Simulation summary

formula	symmetry	system	method	remark	result
kieserite-type H₂FeSO₅	-	neutral Fe-on-S antisite (FeS), supercell of 36 atoms	PBEsol	not the ground state	calculated largest gap near E_F 0.218 eV; calculated HOMO-LUMO gap 0.030 eV
SrHg₂Si₂	Imm2, orthorhombic	Al on the Si site (AlSi) (5-fold site), -1.2% biaxial strain in the (001) plane (indexed on the ordered cell), 25% Al doping	WC	-	density of electronic states g(E) within roughly 0.4 eV on either side of the Fermi level 0.313 states/eV per atom